Simulation summary

| formula | symmetry | case | method | surface energy [J/m²] |
|---|---|---|---|---|
| Na2LaNdTe4 | Cm | (101) face | r2SCAN meta-GGA | 0.4 |
| La11Al12O35 | Amm2 | (001) face | r2SCAN meta-GGA | 1.6 |